Task: estimate the SOGGA result for a neutral Cu vacancy defect in Mg$_3$Y$_3$Cu$_2$Ga in P31m, #157 (27-atom host supercell).
Answer: density of states within about 0.4 eV of the Fermi level 0.754 states/eV per atom

Task: estimate the r2SCAN+D3(BJ) result for face-centered cubic Ag (remark: doubtful).
Answer: density of states within about 0.4 eV of the Fermi level 0.279 states/eV per atom

Q: What does DFT-r2SCAN give for Pt replacing Ni (next to 4 Fe, 4 Mn and 4 Ni) in Mn$_2$Fe$_2$Ni$_3$ in I4mm, #107 (with 16.7% platinum) (remark: doubtful: it relaxed to a cell whose proportions differ from the given one's by over 8%)?
A: The density of states within about 0.4 eV of the Fermi level is 0.706 states/eV per atom, the spin polarisation near the Fermi level is -59.93 %, the net spin moment of the cell is 31.04 μB and the largest spin moment on one atom is 3.802 μB.

Task: estimate the DFT-r2SCAN result for AlBNSb in P3m1, #156.
Answer: density of states within about 0.4 eV of the Fermi level 0.083 states/eV per atom

Q: What does DFT-r2SCAN give for Pd replacing Co (site 2 of 4) in Zr$_3$Co$_8$In in P3m1, #156 (substituted fraction x = 1/24)?
A: The density of states within about 0.4 eV of the Fermi level is 0.957 states/eV per atom, the spin polarisation near the Fermi level is -41.63 %, the net spin moment of the cell is 30.66 μB and the largest spin moment on one atom is 1.757 μB.

Q: What does rev-vdW-DF2 give for TaW$_3$S$_4$Se$_4$ in Pmm2, #25?
A: The density of states within about 0.4 eV of the Fermi level is 0.313 states/eV per atom.

Q: What does DFT-PBEsol give for NiCu$_{11}$Sn$_4$ in Pmm2, #25?
A: The density of states within about 0.4 eV of the Fermi level is 0.302 states/eV per atom.

Q: What does AM05 give for Mg$_4$Rh$_3$Ni in R-3m, #166?
A: The density of states within about 0.4 eV of the Fermi level is 0.658 states/eV per atom.

Task: estimate the DFT-PBEsol result for neutral antisite Ge on the Au sublattice (4-fold site) in La$_2$MnAu$_3$Ge$_4$ in P-4m2, #115 (30-atom host supercell).
Answer: density of states within about 0.4 eV of the Fermi level 0.509 states/eV per atom, spin polarisation near the Fermi level -29.80 %, net spin moment of the cell 10.24 μB and largest spin moment on one atom 3.393 μB

Task: estimate the HSE12 result for a neutral Al-on-Hf antisite in Hf3Au2CuAl3 in P31m (27-atom cell).
Answer: density of states within about 0.4 eV of the Fermi level 0.249 states/eV per atom

Task: estimate the DFT-HSE06 result for neutral antisite Rh on the Fe sublattice in BaFeRhP$_2$ in I-4m2, #119 (25-atom host supercell).
Answer: density of states within about 0.4 eV of the Fermi level 0.317 states/eV per atom

Task: estimate the DFT-r2SCAN result for S replacing C (next to 2 Hf and 4 Ta) in HfTa$_4$C$_5$ in I4/m, #87 (substituted fraction x = 1/15).
Answer: density of states within about 0.4 eV of the Fermi level 0.311 states/eV per atom

Q: What does DFT-r2SCAN give for CuTiGe in Pnma, #62?
A: The density of states within about 0.4 eV of the Fermi level is 0.587 states/eV per atom.

Q: What does DFT-PBEsol give for Cd substituting for Rh in WRh3 in P63/mmc (1 in 18)?
A: The density of states within about 0.4 eV of the Fermi level is 0.691 states/eV per atom.

Q: What does r2SCAN+SOC give for a neutral La vacancy defect (next to 12 Al, 1 La and 3 Sr) in SrLa$_3$Al$_8$ in Cm, #8 (36-atom host supercell)?
A: The density of states within about 0.4 eV of the Fermi level is 0.513 states/eV per atom.

Task: estimate the r2SCAN+SOC result for Pd$_2$Cu$_3$Ga$_8$ in Cmmm, #65.
Answer: density of states within about 0.4 eV of the Fermi level 0.289 states/eV per atom